DFT results

Formula & Space group & Method & Result & experiment \\
\hline
Cs₂TaNbO₆ & Amm2, orthorhombic & GGA-PBEsol & ρ_calc 6.918 g/cc; mean distance to the closest neighbouring atom 2.083 Å; length of lattice vector a 7.885 Å; b-axis length 6.183 Å; c-axis lattice parameter 6.258 Å; average distance from the Cs site to its 12 nearest neighbors 3.015 Å & - \\
V & Fddd, orthorhombic & r²SCAN & ρ_calc 6.303 g/cc; mean distance to the closest neighbouring atom 2.413 Å; length of lattice vector a 2.413 Å; b-axis length 4.983 Å; c-axis lattice parameter 8.928 Å; average distance from the V site to its 10 nearest neighbors 2.641 Å & V (bcc, Im-3m): density = 6.11 g/cm³ \\
Mo₅RuCuAl & Pmm2, orthorhombic & GGA-PBEsol & ρ_calc 9.690 g/cc; mean distance to the closest neighbouring atom 2.494 Å; length of lattice vector a 4.842 Å; b-axis length 4.864 Å; c-axis lattice parameter 4.885 Å; average distance from the Cu site to its 12 nearest neighbors 2.718 Å & - \\
ScAg₅Si & P4/mmm, tetragonal & r²SCAN & ρ_calc 7.899 g/cc; mean distance to the closest neighbouring atom 2.699 Å; length of lattice vector a 4.316 Å; c-axis lattice parameter 6.910 Å; average distance from the Ag site to its first coordination shell 2.829 Å & - \\
Y₃RuZn₂ & P4/mmm, tetragonal & r²SCAN & ρ_calc 6.384 g/cc; mean distance to the closest neighbouring atom 3.011 Å; length of lattice vector a 3.496 Å; c-axis lattice parameter 10.61 Å; average distance from the Y site to its first coordination shell 3.160 Å & - \\
TiW & Cmm2, orthorhombic & r²SCAN & ρ_calc 11.85 g/cc; mean distance to the closest neighbouring atom 2.706 Å; length of lattice vector a 3.164 Å; b-axis length 4.554 Å; c-axis lattice parameter 13.53 Å; average distance from the Ti site to its first coordination shell 2.932 Å & - \\
CdSnPSb & I212121 & r²SCAN & ρ_calc 5.323 g/cc; mean distance to the closest neighbouring atom 2.639 Å; length of lattice vector a 6.164 Å; b-axis length 6.291 Å; c-axis lattice parameter 12.35 Å; average distance from the P site to its 4 nearest neighbors 2.595 Å & - \\
ZnAl₂Te₄ & P4/nbm, tetragonal & r²SCAN & ρ_calc 4.983 g/cc; mean distance to the closest neighbouring atom 2.717 Å; length of lattice vector a 7.884 Å; c-axis lattice parameter 6.752 Å; average distance from the Zn site to its 8 nearest neighbors 3.324 Å & ZnAl2Te4 (defect chalcopyrite, I-4): density = 4.95 g/cm³ (structure uncertain) \\